Simulation summary

Task: estimate the DFT-HSE06 result for Cl on N's site in wurtzite GaN (P63mc) (in its lowest form at each charge) (remark: not checked against measurements).
Answer: lowest principal elastic dipole moment at charge +2 and EF = Ev (positive sign: defect expands the lattice) 14.7 eV, second-largest principal value of the elastic dipole tensor Pij at q = +2 with the Fermi level at the valence band edge (positive sign for expansion) 20.0 eV and largest principal value of the elastic dipole tensor in charge state +2 with the Fermi level at the VBM (positive for lattice expansion) 20.0 eV

Q: What does DFT-r2SCAN give for hydrogen at an interstitial site in alpha-quartz silicon(IV) oxide (energetically preferred configuration in each charge state) (remark: not checked against measurements)?
A: The lowest principal elastic dipole moment at charge +1 and EF = Ev (positive sign: defect expands the lattice) is -1.5 eV, the second-largest principal value of the elastic dipole tensor Pij at q = +1 with the Fermi level at the valence band edge (positive sign for expansion) is 0.2 eV and the largest principal value of the elastic dipole tensor in charge state +1 with the Fermi level at the VBM (positive for lattice expansion) is 0.7 eV.

Task: estimate the DFT-HSE06 result for N on O's site next to interstitial H in α-Al2O3 (R-3c) (in its lowest form at each charge) (remark: not checked against measurements).
Answer: lowest principal elastic dipole moment at charge 0 (positive sign: defect expands the lattice) 2.7 eV, median of the three elastic dipole tensor eigenvalues for the defect with charge 0 (positive when the crystal tends to expand) 5.3 eV and largest principal value of the elastic dipole tensor in charge state 0 (positive for lattice expansion) 8.8 eV

Task: estimate the DFT-PBEsol result for the vacancy-sulfur pair (Vac_O–S_O) in monoclinic hafnium(IV) oxide (at the energy minimum of the migration path) (remark: a rival form or path lies close; not checked against measurements).
Answer: lowest principal elastic dipole moment at charge 0 (positive sign: defect expands the lattice) -4.3 eV, median of the three elastic dipole tensor eigenvalues for the defect with charge 0 (positive when the crystal tends to expand) 3.1 eV and largest principal value of the elastic dipole tensor in charge state 0 (positive for lattice expansion) 18.3 eV

Q: What does DFT-r2SCAN give for the hydrogen-hydrogen pair (H_i–H_i) in sinoite (disilicon dinitride oxide) (energetically preferred configuration in each charge state) (remark: the pair may not be bound; not checked against measurements)?
A: The lowest principal elastic dipole moment at charge +2 and EF = Ev (positive sign: defect expands the lattice) is -5.9 eV, the second-largest principal value of the elastic dipole tensor Pij at q = +2 with the Fermi level at the valence band edge (positive sign for expansion) is -5.8 eV and the largest principal value of the elastic dipole tensor in charge state +2 with the Fermi level at the VBM (positive for lattice expansion) is -4.2 eV.

Task: estimate the DD-r²SCAN result for the oxygen-boron pair (O_C–B_C) in 4H-carborundum (energetically preferred configuration in each charge state) (remark: not checked against measurements).
Answer: lowest principal elastic dipole moment at charge -1 and EF = Ev (positive sign: defect expands the lattice) -5.2 eV, second-largest principal value of the elastic dipole tensor Pij at q = -1 with the Fermi level at the valence band edge (positive sign for expansion) 12.5 eV and largest principal value of the elastic dipole tensor in charge state -1 with the Fermi level at the VBM (positive for lattice expansion) 26.9 eV

Q: What does DFT-HSE06 give for iridium incorporated on the indium sublattice in c-diindium trioxide (energetically preferred configuration in each charge state) (remark: the supercell may bias an open shell's anisotropy; not checked against measurements)?
A: The lowest principal elastic dipole moment at charge +2 and EF = Ev (positive sign: defect expands the lattice) is -5.7 eV, the second-largest principal value of the elastic dipole tensor Pij at q = +2 with the Fermi level at the valence band edge (positive sign for expansion) is -3.5 eV and the largest principal value of the elastic dipole tensor in charge state +2 with the Fermi level at the VBM (positive for lattice expansion) is -1.1 eV.

Task: estimate the HSEsol result for zinc incorporated on the germanium sublattice in rutile germanium(IV) oxide (energetically preferred configuration in each charge state) (remark: the supercell may bias an open shell's anisotropy; not checked against measurements).
Answer: lowest principal elastic dipole moment at charge -1 and EF = Ev (positive sign: defect expands the lattice) 5.0 eV, second-largest principal value of the elastic dipole tensor Pij at q = -1 with the Fermi level at the valence band edge (positive sign for expansion) 6.2 eV and largest principal value of the elastic dipole tensor in charge state -1 with the Fermi level at the VBM (positive for lattice expansion) 13.0 eV

Task: estimate the DD-r²SCAN result for selenium incorporated on the nitrogen sublattice in β-trisilicon tetranitride (energetically preferred configuration in each charge state) (remark: a doubtful state; not checked against measurements).
Answer: lowest principal elastic dipole moment at charge -1 and EF = Ev (positive sign: defect expands the lattice) 10.5 eV, second-largest principal value of the elastic dipole tensor Pij at q = -1 with the Fermi level at the valence band edge (positive sign for expansion) 21.6 eV and largest principal value of the elastic dipole tensor in charge state -1 with the Fermi level at the VBM (positive for lattice expansion) 32.1 eV

Q: What does DD-r²SCAN give for interstitial W in diamond cubic Si (Fd-3m) (in its lowest form at each charge)?
A: The lowest principal elastic dipole moment at charge +1 and EF = Ev (positive sign: defect expands the lattice) is 2.9 eV, the second-largest principal value of the elastic dipole tensor Pij at q = +1 with the Fermi level at the valence band edge (positive sign for expansion) is 2.9 eV and the largest principal value of the elastic dipole tensor in charge state +1 with the Fermi level at the VBM (positive for lattice expansion) is 3.2 eV.

Task: estimate the DFT-HSE06 result for the hydrogen-boron pair (H_i–B_C) in cubic carbon (No. 227) (energetically preferred configuration in each charge state).
Answer: lowest principal elastic dipole moment at charge 0 (positive sign: defect expands the lattice) 9.4 eV, median of the three elastic dipole tensor eigenvalues for the defect with charge 0 (positive when the crystal tends to expand) 10.9 eV and largest principal value of the elastic dipole tensor in charge state 0 (positive for lattice expansion) 16.7 eV

Task: estimate the DD-r²SCAN result for chromium incorporated on the gallium sublattice in β-gallium sesquioxide (No. 12) (energetically preferred configuration in each charge state) (remark: the supercell may bias an open shell's anisotropy; not checked against measurements).
Answer: lowest principal elastic dipole moment at charge +2 and EF = Ev (positive sign: defect expands the lattice) 0.4 eV, second-largest principal value of the elastic dipole tensor Pij at q = +2 with the Fermi level at the valence band edge (positive sign for expansion) 0.8 eV and largest principal value of the elastic dipole tensor in charge state +2 with the Fermi level at the VBM (positive for lattice expansion) 3.2 eV

Q: What does DFT-HSE06 give for hydrogen at an interstitial site in zircon-type hafnium(IV) silicate (energetically preferred configuration in each charge state) (remark: not checked against measurements)?
A: The lowest principal elastic dipole moment at charge +1 and EF = Ev (positive sign: defect expands the lattice) is -0.5 eV, the second-largest principal value of the elastic dipole tensor Pij at q = +1 with the Fermi level at the valence band edge (positive sign for expansion) is 2.6 eV and the largest principal value of the elastic dipole tensor in charge state +1 with the Fermi level at the VBM (positive for lattice expansion) is 5.9 eV.

Q: What does DFT-HSE06 give for interstitial H next to interstitial H in Cu2O (Pn-3m) (in its lowest form at each charge) (remark: not checked against measurements)?
A: The lowest principal elastic dipole moment at charge 0 (positive sign: defect expands the lattice) is 8.7 eV, the median of the three elastic dipole tensor eigenvalues for the defect with charge 0 (positive when the crystal tends to expand) is 10.3 eV and the largest principal value of the elastic dipole tensor in charge state 0 (positive for lattice expansion) is 14.9 eV.

Q: What does DFT-r2SCAN give for Mn on Ga's site in InGaZnO4 (P2/m) (with its cations ordered, in its lowest form at each charge) (remark: the supercell may bias an open shell's anisotropy; not checked against measurements)?
A: The lowest principal elastic dipole moment at charge +1 and EF = Ev (positive sign: defect expands the lattice) is -1.6 eV, the second-largest principal value of the elastic dipole tensor Pij at q = +1 with the Fermi level at the valence band edge (positive sign for expansion) is 1.2 eV and the largest principal value of the elastic dipole tensor in charge state +1 with the Fermi level at the VBM (positive for lattice expansion) is 2.2 eV.

Q: What does RPBE give for the vacancy-copper pair (Vac_Au–Cu_Au) in face-centered cubic gold (at the energy minimum of the migration path) (remark: a rival form or path lies close; the same calculation in PBEsol missed its lab check)?
A: The P_min, lowest principal value of the elastic dipole tensor Pij (P > 0 for expansion) is -9.9 eV, the second-largest principal component of the elastic dipole tensor (positive if the defect expands the lattice) is -9.8 eV and the highest principal component of the elastic dipole tensor, P_max (positive for expansion of the host) is -9.8 eV.